DFT results

At the GGA-PBEsol level, the (110) surface of Pd4NiIn5 (P4/mmm) (4.5 Å film) shows a surface energy of 1.00 J/m².
At the GGA-PBEsol level, the Al3InSb4 (11-20) surface (R3m) (11.1 Å film) shows a surface energy of 0.56 J/m².
At the revTPSS level, the SnPb4S3Se2 (100) surface (Imm2) (8.4 Å film) (remark: doubtful: it includes the strain energy of another functional's geometry) shows a surface energy of 0.29 J/m².
According to GGA-PBEsol, the (10-10) surface of Zn3S2Te (P63mc) (6.8 Å film) has a surface energy of 0.60 J/m².
According to AM05, the AlMn2Si (100) surface (I4/mmm) (3.7 Å film) (remark: doubtful: it includes the strain energy of another functional's geometry) has a surface energy of 2.15 J/m².
At the r2SCAN+rVV10 level, the Mg2K2Si2O7 (10-10) surface (P-31m) (8.8 Å film) shows a surface energy of 1.00 J/m².
According to PET-OMat-S (machine-learned potential), the AlCuAg2Sc4 (11-20) surface (R-3m) (4.7 Å film) has a surface energy of 1.09 J/m².
At the GGA-PBEsol level, the TlSm (110) surface (Pm-3m) (5.5 Å film) (remark: doubtful: the cells may differ in a second way, such as a distortion that only some of them made, so their differences needn't come from the stated change) shows a surface energy of 0.72 J/m².
At the r²SCAN level, the AgW3 (010) surface (Immm) (6.6 Å film) shows a surface energy of 2.71 J/m².
According to r²SCAN, the Cu3Ag5 (100) surface (C2/m) (4.5 Å film) has a surface energy of 1.24 J/m².
According to GGA-PBEsol, the Ca2NF (001) surface (Fd-3m) (9.9 Å film) has a surface energy of 0.66 J/m².
According to r²SCAN, the Zn2AgLa (001) surface (Pnma) (15.3 Å film) has a surface energy of 0.91 J/m².